OFR2 gives Zr3Bi2 (R-3m) (on the lattice of Ti3Bi2) a D(E) averaged from about 0.2 eV below to about 0.2 eV above EF of 0.478 states/eV per atom.

HSE03 gives TiHf₂CN₂ (I4mm) a D(E) averaged from about 0.2 eV below to about 0.2 eV above EF of 0.268 states/eV per atom.

rVV10 predicts that Ni₂Te (Cmcm) (under biaxial strain of +1.5% in the (010) plane, other dimensions fixed) has a D(E) averaged from about 0.2 eV below to about 0.2 eV above EF of 1.263 states/eV per atom, a ΔE vs. the undeformed cell of 3.044 meV/atom and an average in-plane stress (σxx + σyy)/2 (tensile > 0) of 1.561 GPa.

WC gives YTiPt (P4/nmm) a D(E) averaged from about 0.2 eV below to about 0.2 eV above EF of 1.074 states/eV per atom.

WC gives Ti₂NiGa (P4/mmm) (in the Sc₂NiGa lattice) a D(E) averaged from about 0.2 eV below to about 0.2 eV above EF of 1.364 states/eV per atom, a mean Fermi speed of 1.719 10⁵ m/s, a degree of spin polarisation around EF of 11.43 % and a maximum atom-resolved spin moment of 0.314 μ_B.

MS-PBEl predicts that La₂AgMg (Amm2) (in the Sr₂AgMg lattice) has a D(E) averaged from about 0.2 eV below to about 0.2 eV above EF of 1.896 states/eV per atom and a mean Fermi speed of 1.664 10⁵ m/s.

r²SCAN predicts that CoRh₂Au (I4̄m2) has a D(E) averaged from about 0.2 eV below to about 0.2 eV above EF of 0.846 states/eV per atom, a mean Fermi speed of 3.389 10⁵ m/s, a degree of spin polarisation around EF of -60.62 % and a maximum atom-resolved spin moment of 2.225 μ_B.

TPSS predicts that TiTa₂W₃ (Amm2) has a D(E) averaged from about 0.2 eV below to about 0.2 eV above EF of 0.940 states/eV per atom.